Simulation summary

Compound & Space group & System & Functional & Remark & Result \\
\hline
Cl-terminated Ge(111) (one Cl per surface Ge atom) & - & etch step F(g) → F (on the site's own Ge), with none of the surface's bonds parted (the first reaction of F• near the Ge-Ge back bond of (*Ge)3GeCl), 1.25 nm² cell & r²SCAN+rVV10 & a state is metallic, and so sensitive to the k-mesh; its k-points omit Γ, so the gap may be too wide; the etchant has already bound at the start; the saddle may be that of another motion & computed electronic gap of the thin slab model at the TS geometry, counting surface states 0.00 eV \\
β-Si3N4(0001) slab with 6.0 NH2 and 6.0 NH surface sites per nm² & - & reaction N-H* + Ta(NtBu)(NMe2)3 → N-Ta(NtBu)(NMe2)2* + HNMe2 (first ligand exchange), 1.50 nm² cell & transition-state theory on HSE06-D3(BJ)//r²SCAN+rVV10 with a ωB97M-V cluster correction & r2SCAN+rVV10 missed its lab check on barriers & log10 of the first-order rate constant in s⁻¹ for barrier crossing from the adsorbed state at 100 °C 3.6; log10 of the first-order rate constant in s⁻¹ for barrier crossing from the adsorbed state at 200 °C 5.5; log10 of the first-order rate constant in s⁻¹ for barrier crossing from the adsorbed state at 300 °C 6.7; log10 of the first-order rate constant in s⁻¹ for barrier crossing from the adsorbed state at 400 °C 7.6 \\
substitutional vanadium on an palladium site in a-Pd80Si20 & - & mean over sites & r2SCAN & not checked against measurements; a learned potential made the glass; only 2 sites gave a value; sites were chosen for an easy hop of the host's atom & hopping barrier to a neighbouring vacant Pd site 0.23 eV \\
Ga_Al point defect close to the interface of amorphous Al2O3 on amorphous In3GaZn2O8 & - & 0.5 Å into the amorphous Al2O3 from interface 1, at a site bonded to 4 O, Fermi level at the VBM of amorphous In3GaZn2O8, against α-Ga and fcc Al & r2SCAN & one site in one model; not checked against measurements & E_form(q = 0) 2.97 eV \\
vitreous GeO2 & - & reaction Ge-O + HBr → Ge-Br + H-O of one molecule with one Ge-O bond, at one 1.74 Å bond picked for a low product, with the attacked Ge bonded to 4 O, and the leaving O to 2 Ge at an angle of 136° to the bond & r²SCAN+rVV10 & not checked against measurements; a learned potential made the glass & reactant complex energy with respect to the isolated molecule and the empty glass -0.44 eV \\
Pca2₁ HfO2 with 3.12% Be on cation sites, compensated by vacancies on 1.56% of O sites & - & (001) film at 0% biaxial strain, one quasi-random Hf31BeO63 cell, lowest unconstrained path found for polarization reversal in 32 formula units & HSE06 on r²SCAN+rVV10 geometries & - & computed band gap (at the transition state) 5.06 eV \\
amorphous Ga-Zn oxide (Ga:Zn = 1:2) & - & O atom (neighbours Ga at 1.83 Å (which has 4 O), Zn at 1.91 Å (4 O), Zn at 1.91 Å (4 O)), defect-free, quenched sample 7, rearranged to a lower form, 1 eV broadening, energy scale calibrated to ZnO's measured peak & LAK with a full core hole on r²SCAN geometries & such values missed their lab check; a learned potential made the glass & leading-edge position of the O K-edge XAS at σ_abs = 0.25 Mb 532.09 eV; absorption-weighted mean photon energy ⟨E⟩ at the O K edge from 528 to 548 eV 538.75 eV; E_peak (O K-edge XAS, peak 1 of 2) 536.5 eV; O K-edge XAS peak position (peak 2 of 2) 545.8 eV \\
monoclinic gallium oxide & - & Li replacing Ga next to an O monovacancy (LiGa–VO), charge +1, spin 1/2, on the Ga site with 4 O at a mean 1.84 Å and the O site with 3 Ga at a mean 1.91 Å, about C1 symmetry, nucleus: O with 3 Ga at 1.86 to 2.01 Å, 2.53 Å from the atom with the most spin & HSE06 & - & site-projected net spin of p character (PAW sphere) 0.116 electrons \\
cubic Y2O3 & Ia-3 & Al on Y's site next to F on O's site, charge -1, on the Y site with 6 O at 2.25 to 2.33 Å, atom: Al with 3 O at 1.82 to 1.86 Å and 3 Y at 2.96 to 3.02 Å, part of the defect & HSE06 ΔSCF on r²SCAN geometries & such values missed their lab check, which had only other elements & Al 2p core-level binding energy shift relative to substitutional Al on the Y site in charge state 0 -1.73 eV \\
m-hafnium oxide & - & Sn replacing Hf next to Ta replacing Hf (SnHf–TaHf), net spin 1 μB at charge -2 and 2 μB at charge -3 & HSE06 & the pair isn't bound at some charges & ΔQ (-2/-3) 1.73 amu^½ Å; largest atom displacement on changing charge state, -2/-3 0.09 Å \\
Zn2SnO4 & P4122 & Ru on Sn's site & r2SCAN & - & nearest-neighbour Ru–O distance, charge state +2 1.89 Å; off-center distance of the Ru dopant, charge state +2 0.02 Å; nearest-neighbour Ru–O distance, charge state +1 1.93 Å; off-center distance of the Ru dopant, charge state +1 0.02 Å; nearest-neighbour Ru–O distance, charge state 0 1.98 Å; off-center distance of the Ru dopant, charge state 0 0.04 Å \\
sapphire (alumina) & - & F replacing O next to F replacing O (FO–FO), charge -1, spin 1/2, about C1 symmetry, nucleus: O with 4 Al at 1.80 to 2.06 Å, 2.97 Å from the atom with the most spin & HSE06 & this charge is never the stable one & ¹⁷O A-tensor eigenvalue of smallest magnitude -77.7 MHz; intermediate-magnitude principal value of the ¹⁷O hyperfine tensor -78.0 MHz; largest-magnitude principal value of the ¹⁷O hyperfine tensor -102 MHz; core spin-polarisation contribution to A_iso(¹⁷O) 5.03 MHz \\
reaction cyclo[CCCHCHCHCH]* → CHCHCHCCCH* on Si-terminated hexagonal MoSi2(10-11) & - & - & harmonic transition-state theory on r²SCAN+rVV10//rev-vdW-DF2 & the same calculation in rev-vdW-DF2 missed its lab check on barriers & base-10 logarithm of the reverse reaction rate constant in s⁻¹ at 300 °C 2.0 \\
Si(110) slab with H atoms on the remaining surface sites & - & band of the Si-H stretch of SiH bonded to three Si (2 modes per cell) beside the reacting site before the step SiH2Cl2(g) → SiH2Cl* + Cl* (at two bonded surface atoms (bare Ge and bare Ge)), 1.3 nm² cell & r²SCAN+rVV10 & not checked against measurements & IR intensity per cell with the field normal to the surface 26 km/mol \\
the reaction Sc(CH3NCH2)(N(CH3)2)2* → Sc(N(CH3)2)2* + CH3NCH2* on Sc/Si-terminated ScSi(010) (axes c < a < b) & - & - & rev-vdW-DF2 & this method puts whole depositions too far uphill & surface reaction energy ΔE, each adsorbate in its own cell 1.58 eV \\
wurtzite GaN & P63mc & Sc on Ga's site next to interstitial N, charge 0, spin 1/2, about C1 symmetry, nucleus: Sc with 5 N at 2.01 to 2.16 Å, part of the defect, 2.01 Å from the atom with the most spin & DD-PBE0 on HSE06 geometries & not checked against measurements & ⁴⁵Sc quadrupolar coupling constant CQ 23.1 MHz \\
2H-stacked MoTe2 (P63/mmc) in which silicon substitutes for 2.08% of the tellurium atoms (impurity density 5.4×10²⁰ cm⁻³) & - & bulk layered crystal, periodic array of neutral dopants, at the undoped r2SCAN+rVV10 lattice, no spin-orbit coupling & r²SCAN on r²SCAN+rVV10 geometries & not checked against measurements & doping-induced valence band edge shift (aligned at the host cores) -0.018 eV; fraction of spectral weight preserved at the valence band edge 95 %; VBM weight on Si 0.1 %; host-core-aligned shift of the conduction band minimum (CBM) with doping 0.002 eV; spectral weight retained by the conduction band edge 92 %; Si contribution to the conduction band minimum 0.2 % \\
one-third dissociated H2S monolayer on zinc-blende ZnS(110) (one molecule per surface Zn, fragments SH and H) & - & band of the rock of CH3 bonded to Si (mixed with the antisymmetric Si-C stretch of CH3 bonded to Si; the 3rd highest in wavenumber of 3 such; 2 modes per cell) at the reacting site after the step S-H* + SiMe3(NMe2) → S-SiMe3* + HNMe2, 1.2 nm² cell & PBEsol & not checked against measurements; the product may have lower forms & IR intensity per cell with the field normal to the surface 0.0 km/mol \\
the gas-phase ligand exchange PtH2F4 + SiH4 → PtH3F3 + SiH3F & - & - & r²SCAN-D4//ωB97X-D3(BJ) & not checked against measurements; a species has a lower, rearranged form; strong spin-orbit coupling is left out & ΔH_rxn at 298 K 61.2 kJ/mol \\
adsorbate-free Co(0001) & - & surface Co atom (bonded to 9 Co, and to C of the adsorbate; 0.1 Å above the adsorbate-free surface's top heavy atom; one of 3 alike) beside reacted AlHMe2 (split into CH3Al (on Co), H (on Co) and CH3 (on Co)), coverage 1.19 per nm² & PBEsol ΔSCF on r²SCAN+rVV10 geometries & its lab check passed, but had no case like this; its calibration, in a metal, may not carry over; other products may be lower; about the mean of a spin-split line & Co 2p3/2 binding energy (referenced to the Fermi level, calibrated to one measured line) 778.23 eV \\
cleavage of SiH3Cl* into SiH3* and Cl* on the (100) face of Co/Si-terminated CoSi predosed with 0.6 iPr-dad per square nanometre & - & 1.56 nm² cell, iPr-dad: 1,4-diisopropyl-1,4-diazabutadiene & harmonic transition-state theory on r²SCAN+rVV10//rev-vdW-DF2 & the same calculation in rev-vdW-DF2 missed its lab check on clean surfaces' barriers; the slab's lower magnetic state isn't used & log₁₀ of the reaction probability per gas-surface collision at 300 °C, without blocking by the layer 0.0 \\
H2O + In(OH)2(NHInCl2(H2O))(H2O) → In(OH)2(NH2)(H2O) + InCl2(OH)(H2O) in aqueous solution & - & undissociated molecules at 1 mol/L in pure water, no explicit solvent & ωB97M-V/C-PCM//B3LYP-D4 & checked against only a few measurements & ΔG at 25 °C 12.4 kJ/mol \\
bixbyite indium oxide & - & Ga replacing In next to Mo replacing In (GaIn–MoIn), charge +2, spin 1/2, on the In site with 6 O at a mean 2.19 Å and the In site with 6 O at a mean 2.19 Å, about C1 symmetry, nucleus: In with 6 O at 2.14 to 2.34 Å, 3.39 Å from the atom with the most spin & HSE06 & the isotropic part lacks core polarization & smallest-magnitude principal component of the indium-115 hyperfine interaction 58.9 MHz; intermediate-magnitude principal value of the ¹¹⁵In hyperfine tensor 59.0 MHz; principal ¹¹⁵In hyperfine coupling constant of largest magnitude 61.9 MHz \\
lithium niobate & R3c & cleavage along the (10-11) plane, LiNbO3-type structure, a corrugated cut whose sides interlock by 0.60 Å, with O outermost on both sides & PBEsol on rescaled r²SCAN geometries & not checked against measurements; may depend on the slab's thickness; this cut was chosen for its relaxed work, and a flat one may break fewer bonds & rigid W_sep (both faces together, unrelaxed) 4.38 J/m^2 \\